DFT results

Crystal  Symmetry  Theory  Result
gamma-CuI  F-43m  perturbation theory for the dielectric response (r²SCAN)  ε$_∞$ (polaron model input) 5.76
NbOCl$_2$  C2  perturbation theory for the dielectric response (r²SCAN)  ε$_∞$ (polaron model input) 4.85
RbScO$_2$  P6$_3$/mmc  r2SCAN  ε$_∞$ (polaron model input) 3.76; zero-frequency permittivity ε(0) used in polaron modelling 16.7
Li$_2$CdI$_4$  I$\bar{4}$2m  perturbation theory for the dielectric response (r²SCAN)  ε$_∞$ (polaron model input) 3.57